Calculations on a Co dopant on a B site (Co_{B}) in cubic boron nitride (BN) (space group #216) with hybrid DFT (HSE06) (remark: this method missed its lab check on levels) yield an emission width at 300 K (electron capture at charge 0) of 0.63 eV.
With DD-RSH-CAM, we obtain for Cd on Al's site in InAl7N8 (space group Cm) (an ordered alloy, on the 2a site with 4 N neighbours at a mean 1.91 Å) (remark: a lower state may be missing; this method missed its lab check on levels) an emission width at 300 K (electron capture at charge 0) of 0.53 eV.
With DD-RSH-CAM, we obtain for a Re dopant on a Ga site (Re_{Ga}) in rhombohedral indium gallium zinc oxide (ZnInGaO4) (space group #160) an emission width at 300 K (electron capture at charge +3) of 0.74 eV.
Calculations on Ca on C's site in 4H-SiC (space group P63mc) (on the 2b site with 4 Si neighbours at a mean 1.88 Å) with DD-RSH-CAM (remark: a charge may not be stable) yield an emission width at 300 K (hole capture at charge +1) of 0.40 eV.
Calculations on interstitial Si in C (space group Fd-3m) with hybrid DFT (HSE06) (remark: a lower state may be missing; not converged with the cell's size; this method missed its lab check on levels) yield an emission width at 300 K (hole capture at charge -1) of 0.39 eV.
Calculations on B in an interstitial position (B_{i}) in monoclinic Al3YN4 (space group #8) (ordered alloy) with hybrid DFT (HSE06) (remark: a lower state may be missing; a charge may not be stable; this method missed its lab check on levels) yield an emission width at 300 K (hole capture at charge 0) of 0.78 eV.
Calculations on a Zn dopant on an Al site (Zn_{Al}) in α-alumina with hybrid DFT (HSE06) (remark: a lower state may be missing; not checked against measurements) yield an emission width at 300 K (electron capture at charge 0) of 0.65 eV.
Calculations on Ti in an interstitial position (Ti_{i}) in α-quartz germanium dioxide (space group #152) with hybrid DFT (HSE06) (remark: a lower state may be missing; this method missed its lab check on levels) yield an emission width at 300 K (hole capture at charge +1) of 0.74 eV.
Calculations on a K dopant on a Si site (K_{Si}) in beta-silicon nitride (space group #176) with hybrid DFT (HSE06) yield an emission width at 300 K (electron capture at charge -2) of 0.70 eV.
With DD-RSH-CAM, we obtain for a B dopant on an O site (B_{O}) in orthorhombic HZO (HfZrO4) (space group #65) (Wyckoff 4j, CN = 2 (Hf) + 1 (Zr), ⟨d⟩ = 2.10 Å) (remark: an unsure finite-size correction; a charge may not be stable) an emission width at 300 K (hole capture at charge +4) of 0.71 eV.
Calculations on Zn in an interstitial position (Zn_{i}) in B20 ruthenium monosilicide with hybrid DFT (HSE06) (remark: an unsure finite-size correction; a lower state may be missing; a less sure level; a charge may not be stable; this method missed its lab check on levels) yield an emission width at 300 K (electron capture at charge +2) of 0.16 eV.
With hybrid DFT (HSE06), we obtain for B on P's site in zinc-blende AlP (space group F-43m) an emission width at 300 K (hole capture at charge -2) of 0.36 eV.